DFT results

At the r2SCAN+rVV10 level, the reaction Al-O + HBr → Al-Br + H-O of one molecule with one Al-O bond in amorphous Al2SiO5 (at one 1.91 Å bond picked as typical, with the attacked Al bonded to 6 O, and the leaving O to 3 Al at angles of 95° and 164° to the bond, in the product) (remark: a learned potential made the glass; other bonds change too; the molecule falls apart with no barrier) shows a distance from the attacked Al to the leaving O of 3.36 Å, a distance from the attacked Al to the molecule's Br of 2.46 Å, a distance from the molecule's Br to the transferred H of 2.43 Å and a distance from the leaving O to the transferred H of 0.97 Å.